DFT results

ScAg2InS4 (scandium silver indium sulfide) in P2/m, #10 by DFT-HSE06 => E_onset (α = 10 μm⁻¹) 3.485 eV, optical reflectance for 589 nm light 18.71 %, refractive index at 589 nm 2.525, extinction coefficient at 589 nm 0.000, refractive index at 193 nm 2.296, extinction coefficient at 193 nm 1.705
germanous oxide in Pnma, #62 by r²SCAN+rVV10 => bulk elastic modulus 39 GPa
Sm2NiSnO6 in P4/mmm by PET-OMat-S (machine-learned potential) => min. optical phonon freq. at Γ (imag. as negative) -169.1 cm-1
Hf2WAl2Ga intermetallic in C2/m, #12 by DFT-HSE06 => average volume per atom 17.3 A^3/atom